Computed values

crystal, space group, case, theory, remark, result, observed
rhombohedral Mo3W4Te6S8, R3, -, r²SCAN+rVV10, -, bulk modulus K 44 GPa, -
orthorhombic IrFe5B2, Amm2, -, DFT (r2SCAN), -, rigidity modulus 118 GPa; Young's modulus (Y) 300 GPa, -
Ta9IrSb2, P-3, -, r²SCAN+rVV10, -, rigidity modulus 100 GPa; Young's modulus (Y) 260 GPa, -
wurtzite aluminum arsenide, -, carriers: holes, "PBEsol, with HSE06's band energies", -, percentage of hole resistivity due to acoustic phonon scattering (rounded to the nearest 5%) 10 %; density of states effective mass m*d of holes from HSE06 bands 0.55 m_0, -
Ta3BC2, Cmcm, -, DFT (r2SCAN), -, net transport spin polarization along the majority-spin direction 0.00 %; ħω_p (minimum over directions) 1.76 eV; largest principal plasma frequency 5.56 eV; ρ × λ 17.5 10⁻¹⁶ Ω m²; resistivity–mean free path product along the most favorable axis 11.8 10⁻¹⁶ Ω m²; resistivity times electron mean free path along the axis where the product is largest 85.9 10⁻¹⁶ Ω m², -
cubic ZnAg4, P213, -, DFT (r2SCAN), -, bulk modulus K 102 GPa, -
hexagonal Al4Ba4Ge3Si, P63/mmc, -, DFT (r2SCAN), -, "r2SCAN Fermi-surface spread of the superconducting gap Δk, including any spin-orbit correction 29 %; r2SCAN London penetration depth λL in the clean limit, including any SOC correction 82 nm; ξ0 (clean limit, r2SCAN + any SOC correction) 62 nm; λ⟨ω²⟩ (r2SCAN, with any SOC correction) 161 meV²; logarithmic average phonon frequency ω_log in r2SCAN, including any spin-orbit correction 9.8 meV", -
tetragonal Be2Si9S20(100) surface, I-42m, -, DFT (r2SCAN), -, surface energy σ 0.07 J/m2, -
Mg2AlTi9N12, P2/m, -, DFT (r2SCAN), -, color coordinate difference a* − b* -6.0, -
triclinic Sb2OSeS, P-1, -, HSE06+D3, -, theoretical energy gap 1.58 eV, -
tetragonal ZnCaSiH, P4/nmm, -, DFT (r2SCAN), -, ΔHf -0.36 eV atom⁻¹, -
trigonal Co2WTiLiAs3(01-14) surface, P3m1, spin polarization neglected, DFT (r2SCAN), may be polar, surface energy σ 1.33 J/m2, -
orthorhombic Ta6YO12, Imm2, -, DFT (r2SCAN), -, rigidity modulus 120 GPa; Young's modulus (Y) 301 GPa, -
LiCr(TeO3)2, P21, (001) surface, r²SCAN+U, -, surface energy σ 0.83 J/m2, -
orthorhombic zinc hydride (ZnH2), Cmce, -, rev-vdW-DF2, -, V/N 11.2 Å³/atom, -
tetragonal SnAl2CdSb4, I-4, -, r²SCAN+rVV10, -, ΔHf -0.14 eV atom⁻¹, -
cubic holmium dodecaboride (HoB12), Fm-3m, -, DFT (r2SCAN), -, density 4.69 g cm⁻³; decomposition energy (negative if stable) -18 meV per atom; DOS(EF) 0.07 per eV per atom, density 4.655 g/cm³ (UB12 type)
tetragonal CdHg3S4, I-42m, -, r²SCAN+rVV10, -, density 6.87 g cm⁻³; decomposition energy (negative if stable) 35 meV per atom; E_coh per atom 2.33 eV atom⁻¹, -
Ge2As2S7, P-1, -, DFT (r2SCAN), -, rigidity modulus 8 GPa; Young's modulus (Y) 19 GPa, -
hexagonal osmium monoboride, -, -, DFT (r2SCAN), -, V/N 10.3 Å³/atom, -
ThOTe, P4/nmm, -, r²SCAN+rVV10, -, net magnetic moment μ 0.00 μB per atom, -
cristobalite-type boron phosphate, -, temperature: 300, Boltzmann equation in the hybrid HSE06, -, "average lattice thermal conductivity at 300 K from the Boltzmann transport equation (HSE06) 49.63 W/m-K; lattice thermal conductivity along the least conductive direction at 300 K (BTE, HSE06) 42.94 W/m-K; max/min LTC anisotropy at 300 K (DFT-HSE06 + BTE) 1.23; mean relative phonon linewidth at 300 K (BTE, HSE06) 0.70 %; HSE06 BTE fraction of phonon thermal conductivity arising from intermode tunneling at 300 K 0.41 %", -
HgInPb3Bi, P-6, (11-21) surface, DFT (LDA), -, surface energy σ 0.42 J/m2, -
MgSn2Te3, P-3m1, -, r²SCAN+rVV10, -, rigidity modulus 27 GPa; Young's modulus (Y) 68 GPa, -